Computed values

## free-standing (110) slab of tetragonal (P42/nmc) HfO2 with 6 cation layers, indexed on a 3.6 × 3.6 × 5.2 Å cell, at +1.5% biaxial strain, bare, held to its symmetry
r2SCAN+rVV10 results
remark: not checked against measurements
in-plane stress along the cell's 5.12 Å edge (of the equally strained bulk crystal, positive if tensile): 7.65 GPa
in-plane stress perpendicular to the cell's 5.12 Å edge (of the equally strained bulk crystal, positive if tensile): 5.21 GPa
in-plane shear stress magnitude along the cell's 5.12 Å edge (of the equally strained bulk crystal): 0.00 GPa